First-principles data

Compound, Symmetry, System, Functional, Remark, Substitution energy [eV]
LaGa₆Al, "P4/mmm, #123", "Sn-on-Ga substitution (Sn_Ga) (next to 2 Al and 3 Ga), sublattice concentration 1/24", PET-OMat-S (machine-learned potential), -, 0.49
GdIrIn, "P31m, #157", "Pt-on-Ir substitution (Pt_Ir) (next to 6 Gd and 3 In), sublattice concentration 1/9", DFT-HSE06, -, -1.10
PdCu₄, "C2/m, #12", "Ni-on-Pd substitution (Ni_Pd), sublattice concentration 1/6", DFT-HSE06, -, 0.90
Th₅Pb₄, "P6₃/mcm, #193", "As-on-Pb substitution (As_Pb) (9-fold site), sublattice concentration 1/16", SCAN+rVV10, doubtful: it includes the strain energy of another functional's geometry, -0.82
Rb2LiInF6, Fm-3m, "K substituting for Rb, 1 in 8", DFT-PBEsol, -, 0.00
M-GdTaO₄, -, "P-on-O substitution (P_O) (3-fold site), sublattice concentration 1/16", DFT-HSE06, -, 7.46
Fe₇Al, "I4/mmm, #139", "Zn-on-Al substitution (Zn_Al), sublattice concentration 1/4", PET-OMat-S (machine-learned potential), -, 1.06
ordered Cd₀.₈Zn₀.₂S₀.₈Te₀.₂, "R3m, #160", "Al-on-Cd substitution (Al_Cd) (site 4 of 4), sublattice concentration 1/16", SevenNet-l3i5 (machine-learned potential), -, -0.81
C11b Ti₂Pd, -, "Pt-on-Ti substitution (Pt_Ti), sublattice concentration 1/18", PET-MAD-S 1.6 (machine-learned potential), -, -1.13
Ti₃Al, "P6₃/mmc, #194", "Ge-on-Ti substitution (Ge_Ti), sublattice concentration 1/18", DFT-r2SCAN, doubtful: it includes the strain energy of another functional's geometry, -0.40
luzonite (Cu₃AsS₄), -, "P-on-As substitution (P_As), sublattice concentration 1/4", DFT-PBEsol, -, -0.55
ScPdNi₄, "F4̄3m, #216", "Zr-on-Sc substitution (Zr_Sc), sublattice concentration 1/4", DFT (LDA), doubtful: it includes the strain energy of another functional's geometry, -0.35
ordered Si₀.₅Ge₀.₅, "C2, #5", "As-on-Ge substitution (As_Ge) (site 2 of 3), sublattice concentration 1/15", LAK, doubtful: it includes the strain energy of another functional's geometry, 0.82
Sr2Ir3AuGa4, C222, "Al substituting for Ga (site 1 of 3), 1 in 12", DFT-PBEsol, -, -0.35
ScZn₂Ga₂, "I4/mmm, #139", "Al-on-Ga substitution (Al_Ga), sublattice concentration 1/10", r2SCAN+SOC, doubtful: it includes the strain energy of another functional's geometry, 0.32
AgAuAl₂O₄, "P6̄m2, #187", "Cd-on-Al substitution (Cd_Al), sublattice concentration 1/8", DFT-r2SCAN, doubtful: two programs disagree under PBEsol, 7.32
Cr₆AlP, "Pm3̄, #200", "Bi-on-P substitution (Bi_P), sublattice concentration 1/4", MS-PBEl, -, 4.16
CsNbCl₆, "R3̄m, #166", "Ti-on-Nb substitution (Ti_Nb), sublattice concentration 1/4", DFT-r2SCAN, -, 0.86
CaTiGeO5, C2/c, "Ta substituting for Ti, 1 in 4", r2SCAN+D3(BJ)-ATM, doubtful: it includes the strain energy of another functional's geometry, 1.21
V₃AlC₂, "P6₃/mmc, #194", "N-on-C substitution (N_C), sublattice concentration 1/16", DFT-HSE06, -, -0.73
Ba₂Bi₂O₇, "Imma, #74", "Sb-on-Bi substitution (Sb_Bi) (site 1 of 2), sublattice concentration 1/8", DFT-r2SCAN, doubtful, -2.27
BaCuSbSe₃, "P1̄, #2", "Sn-on-Sb substitution (Sn_Sb), sublattice concentration 1/6", DFT-r2SCAN, -, -0.30
Ba₂TiRuO₆, "Cmmm, #65", "Cs-on-Ba substitution (Cs_Ba), sublattice concentration 1/6", DFT-r2SCAN, -, 4.75
Cu2Sb-type MnAlGe, P4/nmm, "Au substituting for Ge, 1 in 8", DFT-PBEsol, -, 0.09
ZrSn₃S₄Se₄, "C2/m, #12", "Br-on-S substitution (Br_S) (next to 2 Sn and 1 Zr), sublattice concentration 1/8", N12, doubtful: it includes the strain energy of another functional's geometry, -0.56
La3Y2ScTe6, P-1, "I substituting for Te (next to 3 La, 1 Sc and 2 Y), 1 in 18", DFT-r2SCAN, -, 1.26
NbPdSi, Pnma, "Pt substituting for Pd, 1 in 8", DFT-r2SCAN, -, -0.48
3R-AgAlO₂, -, "Rh-on-Al substitution (Rh_Al), sublattice concentration 1/13", MS1, doubtful: it includes the strain energy of another functional's geometry, 5.45
Sr2ScSbO6, C2/m, "Sn substituting for Sb, 1 in 4", WC, doubtful: it includes the strain energy of another functional's geometry, 1.18
Ba₃W₂O₉, "R3̄c, #167", "Ga-on-W substitution (Ga_W), sublattice concentration 1/4", DFT (LDA), doubtful: it includes the strain energy of another functional's geometry, 8.69
Ag₂Cu₃Al₈, "Cmmm, #65", "In-on-Ag substitution (In_Ag), sublattice concentration 1/4", r2SCAN+D3(BJ)-ATM, -, 1.27
BiO2, Pnna, "Sn substituting for Bi (site 1 of 2), 1 in 16", SCAN+rVV10, doubtful: it includes the strain energy of another functional's geometry, -0.18